Simulation summary

RbTlSnCl4 in I4mm / r²SCAN+rVV10 / atomic volume 34 Å³/atom